Calculated properties

Task: estimate the mTASK result for Pb5SSe4 (space group I4/m).
Answer: hole mass (harmonic mean over directions) 0.143 m_e

Task: estimate the GGA-PBEsol result for Hg4SSe2Te (space group R3m) (-0.75% isotropic strain within the (10-10) plane).
Answer: volume 29.3 Å³/atom